First-principles data

We ran MACE-MPA-0 (machine-learned potential) on ordered Mg0.25Cd0.25Zn0.5O [Pm, No. 6] and found that its formation energy per atom is -1.74 eV per atom.
When HfS3 [P2_1/m, No. 11] (biaxial ε_∥ = +3%, (001) plane) is calculated with LDA, the strain energy is 15.89 meV/atom and the mean in-plane stress (negative in compression) is 4.431 GPa.
We ran MACE-MPA-0 (machine-learned potential) on Li5HfNAs2 [P4/mmm, No. 123] and found that its elastic stiffness constant C44 is 44.62 GPa.
When CaSn3Se2S2 [P4/mmm, No. 123] (biaxial ε_∥ = +1%, (001) plane) is calculated with PET-OMAD-S (machine-learned potential), the average volume per atom is 25.3 Å³/atom.